Simulation summary

r2SCAN gives ordered In$_{0.25}$Ga$_{0.5}$Al$_{0.25}$As [Pm, no. 6] a shortest center-to-vertex distance in the Ga coordination polyhedron of 2.438 angstrom and a d$_{max}$ from Ga to its first coordination shell of 2.506 angstrom.